At the HSE level, a thin (10-10)-oriented layer of Hf2Ni4ZnGa (around 10 angstroms thick, outermost nickel swapped out for palladium) shows a workfunction of 3.83 eV.
According to GGA-PBEsol, Pt2CuGa (P4/mmm) has an elastic stiffness c33 of 276.2 GPa, an elastic stiffness c44 of 89.19 GPa, a polycrystalline Poisson's ratio ν (Hill average) of 0.335, a polycrystalline P-wave velocity of 4.570 km s⁻¹, an aggregate shear-wave velocity VS of 2.275 km s⁻¹ and a Debye temperature ΘD from the average sound velocity of 316.9 K.
At the HSE level, BaZnCl4 (001) (Pbcn) (t_film = 6.8 Å) shows a computed min. direct gap of 6.220 eV.
At the r²SCAN level, Pt2AuAg3 (P-3m1) shows a density of states within about 0.4 eV of the Fermi energy of 0.363 states/eV per atom.
According to HSE, Co4Ni5Cu (Cm) (remark: doubtful: it includes the strain energy of another functional's geometry) has a formation energy per atom of -0.03 eV per atom.
According to HSE, Sc substituting for Mo (site 2 of 3) in MoTe2 (P-6m2) (1 in 12) (remark: doubtful: a hybrid seldom loses a moment, so this one has probably kept a false state from its start) has a computed largest Eg near the Fermi energy of 0.266 eV, a computed E_LUMO − E_HOMO of 0.000 eV, a net spin magnetization integrated over the cell of 0.000 μ_B and a largest on-site spin moment of 0.000 μ_B. Measurements on undoped MoTe2 (2H, P63/mmc) find a band gap of 1.0 eV (indirect, bulk).
According to mBEEF, the point defect La_{Ba} in BaMnAl3 (Pm-3m) (on 1 of 8 sublattice sites) (remark: doubtful) has a density of states within about 0.4 eV of the Fermi energy of 0.348 states/eV per atom.
According to HSE06+BSE, CdSe (P4_2/mnm) has a 50th-percentile optical transition energy of 4.178 eV.